CoBO$_3$ (space group C2/c)
functional: DFT (r2SCAN)
ΔE$_f$: -1.88 eV per atom